When a neutral selenium-on-tellurium antisite defect (SeTe) (3-fold site) in MoZrSe2Te2 (space group Pm) (24-atom cell, from the pure elements) is calculated with rev-vdW-DF2, the energy of formation is -0.51 eV.
When a neutral fluorine interstitial (F_{i}) in beta-InCl (space group Cmcm) (24-atom cell, Cl-rich) is calculated with PBE, the energy of formation is -2.12 eV.
When a neutral nickel-on-aluminum antisite defect (NiAl) (site 2 of 2) in Al4Ni3 (space group P-1) (35-atom cell, Al-rich) is calculated with r²SCAN (remark: doubtful: it includes the strain energy of another functional's geometry), the energy of formation is 2.59 eV.
When a neutral oxygen vacancy (VO) in CuBiSeO (space group P4/nmm) (32-atom cell, from the pure elements) is calculated with PBE+D4 (remark: doubtful: it includes the strain energy of another functional's geometry), the energy of formation is 3.38 eV.
We ran PBEsol on a neutral selenium vacancy (VSe) (site 2 of 2) in Pb4SSe2Te (space group Pmm2) (32-atom cell, from the pure elements) and found that its energy of formation is 2.12 eV.
We ran PBE on a neutral germanium vacancy (VGe) (site 5 of 8) in SnSi7Ge8 (space group Pm) (32-atom cell, from the pure elements) and found that its energy of formation is 2.28 eV.
When a neutral antimony-on-aluminum antisite defect (SbAl) in InBAl2Sb4 (space group Pmm2) (32-atom cell, from the pure elements) is calculated with PBEsol, the energy of formation is 1.65 eV.
We ran r²SCAN on neutral interstitial rubidium (Rb_{i}) in Rb3Cs3Cl3IBr2 (space group Cmm2) (36-atom cell, from the pure elements) (remark: doubtful: it includes the strain energy of another functional's geometry) and found that its energy of formation is 3.79 eV.
We ran PBEsol on a neutral oxygen interstitial (O_{i}) in Ti2CN (space group R-3m) (28-atom cell, from the pure elements) (remark: doubtful: it includes the strain energy of another functional's geometry) and found that its energy of formation is 2.56 eV.
When a neutral niobium-on-tungsten antisite defect (NbW) (site 2 of 2) in MoW2NbS8 (space group P3m1) (36-atom cell, from the pure elements) is calculated with PET-OMAD-S (machine-learned potential) (remark: doubtful: it includes the strain energy of another functional's geometry), the energy of formation is -0.93 eV.
When a neutral O vacancy (site 1 of 7) in La2Ti2O7 (space group Cmc21) (44-atom cell, from the pure elements) is calculated with SevenNet-l3i5 (machine-learned potential), the energy of formation is 4.92 eV.
We ran PBEsol on neutral interstitial silicon (Si_{i}) in TaSiC2 (space group P3m1) (36-atom cell, from the pure elements) and found that its energy of formation is 0.23 eV.